DFT results

According to revTPSS, InGa4PSb4 (R3m, #160) (+3% isotropic strain within the (10-10) plane) has a density of states within about 0.2 eV of the Fermi energy of 0.076 states/eV per atom.